A Cl atom (bonded to Al; accepting 2 H bonds from N) of intact adsorbed AlMe2Cl on β-Si3N4(0001) with 6.0 NH2 and 6.0 NH per nm² (coverage 0.67 per nm²) was studied in r2SCAN ΔSCF on r2SCAN+rVV10 geometries (remark: its lab check passed, but had no case like this), where its core-level Cl 2p3/2 binding energy (from the vacuum level of the adsorbate-free surface, calibrated to one measured line) equals 202.60 eV.

Within r2SCAN ΔSCF on r2SCAN+rVV10 geometries, a Cl atom (in Cl2HSi; bonded to Si, and to Zr of the surface) of reacted SiHCl3 (split into Cl2HSi (on O and Zr) and Cl (on Zr)) on hydroxylated monoclinic ZrO2(-111), with 4.5 bridging OH per nm² (coverage 0.75 per nm²) (remark: its lab check passed, but had no case like this; other products may be lower) is found to have a core-level Cl 2p3/2 binding energy (from the vacuum level of the adsorbate-free surface, calibrated to one measured line) of 203.81 eV.

Within PBEsol ΔSCF on r2SCAN+rVV10 geometries, a Cl atom (bonded to Al; accepting an H bond from O) of intact adsorbed AlMe2Cl on α-quartz SiO2(0001) with a geminal silanol surface concentration of 9.7 × 10¹⁴ cm⁻² (coverage 0.70 per nm²) (remark: its lab check passed, but had no case like this) is found to have a core-level Cl 2p3/2 binding energy (from the vacuum level of the adsorbate-free surface, calibrated to one measured line) of 204.26 eV.

Within PBEsol ΔSCF on r2SCAN+rVV10 geometries, a Cl atom (bonded to Mo, and to Ir of the surface; Cl-Mo 2.82 Å, Cl-surface Ir 2.36 Å) of intact adsorbed MoOCl4 on bare Ir(111) (coverage 0.98 per nm²) (remark: its lab check passed, but had no case like this; partly dissociated, with a bond stretched by over 18%; at best metastable, as a reacted form is lower) is found to have a core-level Cl 2p3/2 binding energy (from the Fermi level, calibrated to one measured line) of 197.71 eV.

A Cl atom (in Cl3Hf; bonded to Hf) of the adsorbed product of the step HfCl4 → HfCl3* + Cl* on bare (111)-oriented rhodium surface (coverage 1.01 per nm²) was studied in RPBE ΔSCF on r2SCAN+rVV10 geometries (remark: its lab check passed, but had no case like this; the product may have lower forms), where its core-level Cl 2p3/2 binding energy (from the Fermi level, calibrated to one measured line) equals 198.55 eV.

A Cl atom (in Cl2HSi; bonded to Si; one of 2 alike) of reacted SiHCl3 (split into Cl2H2OSi (with OH from the slab, with no bond to the surface) and Cl (on Si)) on Si(100)-(2×1) slab with one OH at the same end of every dimer in a row and one H at the opposite end (coverage 0.85 per nm²) was studied in HSE06 ΔSCF on r2SCAN+rVV10 geometries (remark: its lab check passed, but had no case like this; other products may be lower), where its core-level Cl 2p3/2 binding energy (from the vacuum level of the adsorbate-free surface, calibrated to one measured line) equals 204.65 eV.

Within r2SCAN ΔSCF on r2SCAN+rVV10 geometries, a Cl atom (bonded to 3 Ru of the surface) of the adsorbed product of the step MoO2Cl2 → MoO2Cl* + Cl* on bare (0001)-oriented ruthenium surface (coverage 0.99 per nm²) (remark: its lab check passed, but had no case like this; the product may have lower forms) is found to have a core-level Cl 2p3/2 binding energy (from the Fermi level, calibrated to one measured line) of 198.79 eV.

A Cl atom (bonded to Ta; Cl-Ta 2.35 Å) of intact adsorbed TaCl5 on amorphous InGaZnO4 with 6.9 OH groups/nm² (coverage 0.86 per nm²) was studied in r2SCAN ΔSCF on r2SCAN+rVV10 geometries (remark: its lab check passed, but had no case like this; one small patch, and a learned potential made the glass; the surface is metastable, as it has a lower form; at best metastable, as a reacted form is lower; a bond of the surface opens), where its core-level Cl 2p3/2 binding energy (from the vacuum level of the adsorbate-free surface, calibrated to one measured line) equals 202.98 eV.

Within r2SCAN ΔSCF on r2SCAN+rVV10 geometries, a Cl atom (in Cl3Si; bonded to Si, and to Cu of the surface) of reacted SiCl4 (split into Cl3Si (on Cu) and Cl (on Cu)) on bare (111)-oriented copper surface (coverage 1.14 per nm²) (remark: its lab check passed, but had no case like this; other products may be lower) is found to have a core-level Cl 2p3/2 binding energy (from the Fermi level, calibrated to one measured line) of 198.97 eV.

A Cl atom (bonded to Ti, and to Al of the surface; Cl-Ti 2.66 Å, Cl-surface Al 2.21 Å; one of 2 alike) of intact adsorbed TiCl4 on clean (0001)-oriented α-Al2O3 surface (coverage 0.73 per nm²) was studied in PBEsol ΔSCF on r2SCAN+rVV10 geometries (remark: its lab check passed, but had no case like this; partly dissociated, with a bond stretched by over 18%), where its core-level Cl 2p3/2 binding energy (from the vacuum level of the adsorbate-free surface, calibrated to one measured line) equals 204.20 eV.

A Cl atom (bonded to Al and 2 Ru of the surface) of reacted SiHCl3 (split into Cl2Si (on Ru), H (on Ru) and Cl (on Al and Ru)) on bare RuAl(110) (coverage 1.00 per nm²) was studied in PBEsol ΔSCF on r2SCAN+rVV10 geometries (remark: its lab check passed, but had no case like this; other products may be lower), where its core-level Cl 2p3/2 binding energy (from the Fermi level, calibrated to one measured line) equals 198.95 eV.

Within r2SCAN ΔSCF on r2SCAN+rVV10 geometries, a Cl atom (in Cl3Hf; bonded to Hf, and to 2 Mo of the surface) of reacted HfCl4 (split into Cl3Hf (on Mo and O) and Cl (on Mo)) on Mo(110) with half a monolayer of O adsorbed at three-fold hollows in a (2×1) pattern (coverage 0.89 per nm²) (remark: its lab check passed, but had no case like this; other products may be lower) is found to have a core-level Cl 2p3/2 binding energy (from the Fermi level, calibrated to one measured line) of 199.00 eV.

A Cl atom (bonded to Al; accepting an H bond from N) of intact adsorbed AlMe2Cl on AlN(0001) with 0.75 ML NH2 and 0.25 ML NH3 together capping every top Al atom (coverage 1.00 per nm²) was studied in HSE06 ΔSCF on r2SCAN+rVV10 geometries (remark: its lab check passed, but had no case like this; the slab has an unscreened polarization field; the slab's own field lowers the top's lines by roughly 0.55 eV against the substrate's), where its core-level Cl 2p3/2 binding energy (from the vacuum level of the adsorbate-free surface, calibrated to one measured line) equals 202.41 eV.

A Cl atom (bonded to Si; one of 3 alike) of gaseous trichloro(propyl)silane (Si(nPr)Cl3) (isolated molecule) was studied in HSE06 ΔSCF on r2SCAN+rVV10 geometries, where its core-level Cl 2p3/2 binding energy (from the vacuum level, calibrated to one measured line) equals 206.15 eV and its core-level Cl 2p3/2 binding-energy shift (relative to Cl bonded to H in gaseous HCl) equals -1.24 eV.

A Cl atom (bonded to Hf, and to Ta of the surface; one of 4 alike) of intact adsorbed HfCl4 on TaN(100) (cubic, clean, distorted) (coverage 0.65 per nm²) was studied in r2SCAN ΔSCF on r2SCAN+rVV10 geometries (remark: its lab check passed, but had no case like this; the thin slab distorts; the surface is metastable, as it has a lower form; the slab is probably too thin, so it may be 0.4 eV off), where its core-level Cl 2p3/2 binding energy (from the Fermi level, calibrated to one measured line) equals 199.91 eV.

A Cl atom (bonded to Ta, and to Hf of the surface; Cl-Ta 2.53 Å, Cl-surface Hf 2.89 Å) of intact adsorbed TaCl5 on HfO2(-111) (monoclinic, hydroxylated, 2.3 terminal OH nm⁻² + 2.3 bridging OH nm⁻²) (coverage 0.76 per nm²) was studied in HSE06 ΔSCF on r2SCAN+rVV10 geometries (remark: its lab check passed, but had no case like this; a bond of the surface opens), where its core-level Cl 2p3/2 binding energy (from the vacuum level of the adsorbate-free surface, calibrated to one measured line) equals 203.82 eV.